First-principles data

Sr3PdCu, (010) slab, thickness t ≈ 8 Å (ordered-cell indices), Na substitution at the outermost Sr sites | PBEsol | WF 3.14 eV
triclinic Ga2Al2NP3 [No. 1], point defect Ga_P^0 (site 3 of 3), 32-atom supercell | HISS | calculated largest energy gap near the Fermi level 0.516 eV | calculated occupied-unoccupied gap 0.516 eV